| Crystal | Space group | System | Theory | Theoretical bandgap energy [eV] |
|---|---|---|---|---|
| Al6P5As | P-4m2 | on the lattice of Ga6P5As | DFT (LDA) | 1.30 |
| SrMg2Bi2 | I4/mmm | - | PBEsol+D3(BJ) | 0.00 |
| CsCl-type RhIn | Pm-3m | -1% biaxial strain in the (001) plane | r2SCAN+rVV10 | 0.00 |
| RbScTe2 | R-3m | -1% uniaxial strain along [1-100] | DFT (LDA) | 0.50 |
| LuZrSbO6 | P312 | - | DFT-HSE06 | 4.89 |
| Li4AgCl5 | R-3m | - | WC | 3.10 |
| RbCsSe | P4/nmm | - | DFT (LDA) | 1.39 |
| In6P2AsSb3 | P3m1 | - | DFT-HSE06 | 0.00 |